Simulation summary

Task: estimate the DFT (PBEsol) result for Zr2InC MAX phase (-1.5% isotropic strain within the (0001) plane).
Answer: volume per atom 17.4 A^3/atom